PET-MAD-S 1.6 (machine-learned potential) run on BP (space group P4₂/mnm) finished: B_0 = 157 GPa [expt.: BP (F-43m): bulk modulus = 173 GPa]
PET-MAD-S 1.6 (machine-learned potential) run on Hf₂ZrTl₆Ga₃ (space group Fmmm) finished: B_0 = 75 GPa
PET-OMat-S (machine-learned potential) run on Ti₄FeNi (space group P4/mmm) finished: C44 = 62.38 GPa, polycrystalline Poisson's ratio ν (Hill average) = 0.311, aggregate compressional wave velocity V_P = 6.114 km/s, aggregate shear-wave velocity V_S = 3.199 km/s, θ_D from the mean sound velocity = 438.3 K
HSE run on Y3AlN (space group Pm-3m), Sn substituting for Al, 1 in 8 finished: substitution energy E_sub = -0.8 eV
optB88-vdW run on Y₂IrNi (space group Fm-3m), neutral Ni vacancy, supercell of 32 atoms finished: density of states within about 0.4 eV of the Fermi energy = 0.542 states/eV per atom
GGA-PBEsol run on NbMo5Ir2 (space group P-4m2), neutral Nb vacancy, 32-atom cell finished: density of states within about 0.4 eV of the Fermi energy = 1.000 states/eV per atom
GGA-PBEsol run on Cu2AlGaSe2Te2 (space group C2) finished: effective mass of electrons = 0.06 mₑ
GGA-PBEsol run on InGa₅P₆ (space group Pm), neutral Ga vacancy (site 2 of 5), 24-atom cell, μ_i = μ_i(pure element) (remark: doubtful) finished: ΔE_f = 4.2 eV
HSE run on Mg₂Sn₂PAs₃ (space group C2), N substitutional on P, 1/4 substitution finished: theoretical largest spacing between adjacent energy levels near the Fermi level = 1.130 eV, theoretical energy of the lowest unoccupied state relative to the highest occupied state = 1.130 eV
r²SCAN+SOC run on PtCu₂Al₂ (11-20) surface (space group P3m1), 6.1 Å thick layer finished: theoretical electronic band gap = 0.0 eV
r²SCAN run on TiS₂I₂, Cl substitutional on S (site 1 of 2) in a sheet, 1/12 substitution (remark: doubtful) finished: E_vac − E_VBM = 5.8 eV
HSE run on Cu₂CdSiSSe₃ (space group Cm) finished: shortest interatomic distance = 2.148 Å
revM11 run on Li₃TaNb₂Co₃Al₃ (space group Imm2) (remark: doubtful: the step to a band edge, which was taken from another method's bands, may not hold here) finished: theoretical electronic band gap = 5.6 eV
PBEsol+DMFT run on MoMnIrSi (space group F-43m), (110) surface, 8.4 Å film finished: largest long-lived d-shell local moment in the paramagnetic state = 3.420 μ_B, instantaneous d-shell moment (maximum over sites) = 3.615 μ_B
r²SCAN run on ScRu6P4 (space group P-6m2), neutral Ru-on-P antisite (6-fold site), 33-atom cell finished: density of states within about 0.4 eV of the Fermi energy = 0.445 states/eV per atom
WC run on alpha-Ti (space group P63/mmc), Sr substituting for Ti, 5.56% Sr finished: density of states within about 0.4 eV of the Fermi energy = 1.372 states/eV per atom